[GGA-PBEsol] RbLaTl2I6 (R3): frequency of the lowest Γ-point optical mode (negative values denote imaginary frequencies) = 21.07 cm⁻¹, orientationally averaged electronic relative permittivity εr,∞ = 4.192, n∞ (orientational average) = 2.047
[PET-MAD-S 1.6 (machine-learned potential)] Na5H4F (R-3m): frequency of the lowest Γ-point optical mode (negative values denote imaginary frequencies) = 75.41 cm⁻¹
[r²SCAN+D4] Al3BN4 (P-43m), +0.5% biaxial strain in the (110) plane: frequency of the lowest Γ-point optical mode (negative values denote imaginary frequencies) = 350.7 cm⁻¹, orientationally averaged electronic relative permittivity εr,∞ = 4.490, n∞ (orientational average) = 2.119
[GFN1-xTB (tight binding)] Ga9NAs8 (P31m): frequency of the lowest Γ-point optical mode (negative values denote imaginary frequencies) = 44.34 cm⁻¹
[r²SCAN] Sn4Ge7Pb (P3m1): frequency of the lowest Γ-point optical mode (negative values denote imaginary frequencies) = 26.23 cm⁻¹
[r²SCAN] Li2CdI4 (P-42m): frequency of the lowest Γ-point optical mode (negative values denote imaginary frequencies) = 39.81 cm⁻¹
[r²SCAN+rVV10] WTlOBr4 (C2/m), -0.8% biaxial strain in the (100) plane: frequency of the lowest Γ-point optical mode (negative values denote imaginary frequencies) = 38.70 cm⁻¹
[GGA-PBEsol] Au4Pd3 (I4/mmm): frequency of the lowest Γ-point optical mode (negative values denote imaginary frequencies) = 43.35 cm⁻¹
[r²SCAN] Ru7Pd (Im-3m): frequency of the lowest Γ-point optical mode (negative values denote imaginary frequencies) = -264.5 cm⁻¹
[r²SCAN] ordered ZnSn0.5Ge0.5P2 (I-4): frequency of the lowest Γ-point optical mode (negative values denote imaginary frequencies) = 93.17 cm⁻¹, isotropic average of the lattice thermal conductivity tensor at 300 K = 31.91 W/(m K), phonon thermal conductivity perpendicular to the c-axis at 300 K = 31.92 W/(m K), lattice contribution to the c-axis thermal conductivity at 300 K = 31.89 W/(m K), average κL at 300 K (isotopically pure) = 35.08 W/(m K)
[r²SCAN] ordered Ca4NSbTe0.5Se0.5 (Amm2): frequency of the lowest Γ-point optical mode (negative values denote imaginary frequencies) = 52.34 cm⁻¹
[PET-OMAD-S (machine-learned potential)] Sn3Ge4C (P3m1): frequency of the lowest Γ-point optical mode (negative values denote imaginary frequencies) = 27.06 cm⁻¹
[SevenNet-l3i5+D3(BJ) (machine-learned potential)] La2CCl2 (P-3m1): frequency of the lowest Γ-point optical mode (negative values denote imaginary frequencies) = 71.51 cm⁻¹
[PBEsol+D3(BJ)] Te (P3121), -1% uniaxial strain along [0001] (remark: doubtful: it relaxed to a cell whose proportions differ from the given one's by over 8%): frequency of the lowest Γ-point optical mode (negative values denote imaginary frequencies) = 73.85 cm⁻¹
[GGA-PBEsol] MgGa2Se3Te (P1): frequency of the lowest Γ-point optical mode (negative values denote imaginary frequencies) = 65.65 cm⁻¹, orientationally averaged electronic relative permittivity εr,∞ = 7.494, n∞ (orientational average) = 2.737
[PET-OMat-S (machine-learned potential)] ZrPd3Si2 (P6/mmm): frequency of the lowest Γ-point optical mode (negative values denote imaginary frequencies) = -44.93 cm⁻¹